clean distorted cubic-phase TaN(100), reaction Si(nPr)(OMe)3 → C6H15O3Si* + H* (by C-H scission, with the H going to the surface's N; Si(nPr)(OMe)3 = trimethoxy(propyl)silane), 1.54 nm² supercell by r2SCAN+rVV10 (remark: a structure isn't fully relaxed; the ideal slab's distortion is peculiar to this cell) -> Bader charge of the reacting Ta atom at the transition state 1.83 e, Bader charge of the reacting N atom at the transition state -1.71 e, Bader charge of the reacting C atom at the transition state -0.41 e, Bader charge of the reacting H atom at the transition state 0.33 e
bare Ta(110), reaction SiMe3(NMe2) → SiMe3* + NMe2* (SiMe3(NMe2) = (dimethylamino)trimethylsilane), 1.23 nm² cell by r2SCAN+rVV10 (remark: an unconfirmed saddle) -> Bader charge of the reacting Ta atom at the transition state -0.15 e, Bader charge of the reacting Si atom at the transition state 2.66 e, Bader charge of the reacting N atom at the transition state -1.47 e
a-Ta$_{2}$O$_{5}$ slab with 4.7 surface OH per nm², reaction MoCp2H2 → MoH(C5H5)2* + H* (MoCp2H2 = bis(cyclopentadienyl)dihydridomolybdenum), 1.27 nm² supercell by r2SCAN+rVV10 (remark: one patch of a glass that a learned potential made; the slab has a lower form) -> Bader charge of the reacting Ta atom at the transition state 2.84 e, Bader charge of the reacting O atom at the transition state -1.20 e, Bader charge of the reacting Mo atom at the transition state 1.47 e, Bader charge of the reacting H atom at the transition state -0.40 e
clean W(110), reaction TaCl5 → TaCl4* + Cl* at a full inhibitor layer of butanethiol (bound by BuSH → C4H9S* + ½ H2; 6.1 per nm²), 1.48 nm² supercell by r2SCAN+rVV10 (remark: an unconfirmed saddle; the inhibitors move aside, over an unknown barrier) -> Bader charge of the reacting Ta atom at the transition state 1.86 e, Bader charge of the reacting Cl atom at the transition state -0.66 e